Calculated properties

* diamond(111), with one H on each top C atom, band of the rock of CH3 bonded to N (the highest in wavenumber of 4 such; 3 modes per cell) at the reacting site after the step C-H* + Hf(NMe2)4 → C-Hf(NMe2)3* + HNMe2, 0.9 nm² cell: PBEsol (remark: not checked against measurements; the product may have lower forms) per-cell infrared absorption intensity for light polarized normal to the surface 13 km/mol
* α-cristobalite SiO2(101) with 4.9 single silanols per nm², band of the Si-O stretch of O bonded to Hf and Si (one mode per cell) at the reacting site before the step O-Hf(C5H5)(NMe2)(OH)* + H2O → O-Hf(C5H5)(OH)2* + HNMe2 (earlier: HfCp(NMe2)3 binds at O-H and loses NMe2 as HNMe2, then H2O replaces the grafted group's NMe2 with OH, releasing HNMe2), 1.6 nm² cell: PBEsol (remark: not checked against measurements) per-cell infrared absorption intensity for light polarized normal to the surface 270 km/mol
* β-Si₃N₄(0001) (NH₂: 6.0 nm⁻², NH: 6.0 nm⁻²), band of the antisymmetric N-H stretch of weakly hydrogen-bonded NH2 bonded to Hf and Si (the higher in wavenumber of 2 such; one mode per cell) at the reacting site after the step N-HfCl2(NH2)* + NH3 → N-HfCl(NH2)2* + HCl (earlier: HfCl4 binds at N-H and loses Cl as HCl, then NH3 replaces the grafted group's Cl with NH2, releasing HCl), simulation cell of 1.5 nm²: PBEsol (remark: not checked against measurements; the product may have lower forms; rough, from few k-points) integrated IR absorption intensity per cell, summed over both in-plane polarisations 100 km/mol
* hydroxyl-terminated α-Al₂O₃(0001) (15.3 μ-OH/nm²), band of the Mo-F stretch of F bonded to Mo (mixed with the Al-O stretch of OH bonded to two Al; one mode per cell) at the reacting site before the step O-H* + (O)2MoF4* → (O)3MoF3* + HF (earlier: MoF6 binds at O-H and loses F as HF, then the grafted group loses F as HF to another O-H), simulation cell of 1.4 nm²: rev-vdW-DF2 (remark: not checked against measurements; less sure, as it couples to atoms that were held) per-cell infrared absorption intensity for light polarized normal to the surface 0.1 km/mol
* (2×1)-reconstructed Si(100) surface with each dimer atom capped by a single H, band of the C-H stretch of CH bonded to two C and Si (one mode per cell) at the reacting site after the step Si-H* + CoCp2 → Si-C5H5* + CoH(C5H5), simulation cell of 1.2 nm²: r2SCAN+rVV10 (remark: not checked against measurements; the product may have lower forms) per-cell infrared absorption intensity for light polarized normal to the surface 0.2 km/mol
* a-InGaZnO₄ surface at a coverage of 6.9 OH/nm², band of the Ga-O stretch of O bonded to two Ga and In (mixed with the In-O stretch of O bonded to two Ga and In; one mode per cell) at the reacting site after the step O-GaMe2* + H2O → O-GaMe(OH)* + CH4 (earlier: GaMe3 binds at O-H and loses Me as CH4), simulation cell of 1.2 nm²: PBEsol (remark: not checked against measurements; one small patch, and a learned potential made the glass; the product may have lower forms; rough, from few k-points) integrated IR absorption intensity per cell, summed over both in-plane polarisations 740 km/mol
* clean Ir(111), band of the in-plane vibration of H bonded to three Ir (the higher in wavenumber of 2 such; one mode per cell) at the reacting site after the step SiHMe3 → SiMe3* + H*, simulation cell of 1.0 nm²: r2SCAN+rVV10 (remark: not checked against measurements; the product may have lower forms) per-cell infrared absorption intensity for light polarized normal to the surface 0.0 km/mol
* amorphous HfO2 with 6.7 OH per nm², band of the Si-O stretch of O bonded to Hf and Si (one mode per cell) at the reacting site after the step O-H* + SiMe3(NMe2) → O-SiMe3* + HNMe2, 1.2 nm² cell: PBEsol (remark: not checked against measurements; one small patch, and a learned potential made the glass; the product may have lower forms; rough, from few k-points) integrated IR absorption intensity per cell, summed over both in-plane polarisations 320 km/mol
* clean Ru(0001), band of the C-C stretch of CH bonded to two C and Ru (mixed with the C-C stretch of CH bonded to two C; the lower in wavenumber of 2 such; one mode per cell) at the reacting site before the step C5H5* + H* → CpH (earlier: CpH dissociates at a bond to H), simulation cell of 1.0 nm²: r2SCAN+rVV10 (remark: not checked against measurements) per-cell infrared absorption intensity for light polarized normal to the surface 2.0 km/mol
* clean Mo(110), band of the rock of CH3 bonded to O (2 modes per cell) at the reacting site before the step OMe* → H2C=O* + H* (earlier: OMe is adsorbed alone), simulation cell of 1.1 nm²: rev-vdW-DF2 (remark: not checked against measurements) per-cell infrared absorption intensity for light polarized normal to the surface 0.1 km/mol
* GaN(10-10) with all Ga on-top sites singly occupied by NH₂ and all N on-top sites by H, band of the wag of NH2 bonded to Ga and Hf (one mode per cell) at the reacting site after the step N-H* + HfCl4 → N-HfCl3* + HCl, simulation cell of 1.0 nm²: PBEsol (remark: not checked against measurements; the product may have lower forms) per-cell infrared absorption intensity for light polarized normal to the surface 26 km/mol